[r2SCAN+rVV10] amorphous SiO2 with 4.1 OH per nm², gain peak (mostly the rock of CH3 bonded to C) in the infrared difference spectrum (after less before, reacting groups only, field normal to the surface, 20 cm-1 line width) of the step O-H* + Hf(NEtMe)4 → O-Hf(NEtMe)3* + HNEtMe, 1.5 nm² cell (remark: such values missed their lab check in r2SCAN+rVV10; one small patch, and a learned potential made the glass; the product may have lower forms): harmonic normal-mode frequency = 1231 cm^-1
[r2SCAN+rVV10] clean Si(001)-2×1, band of the bend of SiH bonded to C and two Si (mixed with the skeletal bend at C bonded to four Si; C-Si stretch of SiH bonded to C and two Cl; the higher in wavenumber of 2 such; one mode per cell) at the reacting site after the step SiH2Cl2(g) → SiHCl2* + H* (at the two atoms of one dimer (bare Si and bare C)), 2.4 nm² cell (remark: the product may have lower forms): harmonic normal-mode frequency = 741 cm^-1
[r2SCAN+rVV10] bare AlN(10-10), band of the skeletal bend at Al bonded to four N (mixed with the antisymmetric Al-N stretch of N bonded to three Al and Si; skeletal bend at Si bonded to three C and N; the lower in wavenumber of 2 such; one mode per cell) at the reacting site after the step SiMe3(NMe2) → SiMe3* + NMe2*, cell area 0.9 nm² (remark: the product may have lower forms): harmonic normal-mode frequency = 610 cm^-1
[rev-vdW-DF2] β-Si3N4(0001) with 6.0 NH2 and 6.0 NH per nm², band of the N-H stretch of hydrogen-bonded NH2 bonded to two Si (the higher in wavenumber of 2 such; one mode per cell) at the reacting site after the step N-H* + MoCl5 → N-MoCl4* + HCl, 1.5 nm² cell (remark: such values missed their lab check in r2SCAN+rVV10; the product may have lower forms): harmonic normal-mode frequency = 3054 cm^-1
[PBEsol at r2SCAN's lattice] monoclinic HfO2 (space group P21/c), Be on Hf's site, charge -2, C1 symmetry, local vibrational mode: the highest of 2 (remark: its lab check passed, but had no case like this): mode frequency (harmonic) = 988 cm^-1